zinc-blende ZnS, -2% biaxial strain in the (111) plane | Stillinger-Weber (force field) | strain energy E_s 6.505 meV/atom | average in-plane normal stress (+ tensile, − compressive) -3.057 GPa
Na2LiTaSSe3 in Cm | SG4 (remark: doubtful) | reciprocal of the direction-averaged inverse hole effective mass 3.446 m_0
rhombohedral CdIn₄Sb₄S in R3m | PET-OMat-S (machine-learned potential) | mean atomic volume 35 Å3/atom
cubic GeF₃ in Fm-3m | r²SCAN | total (electronic + ionic) dielectric constant 21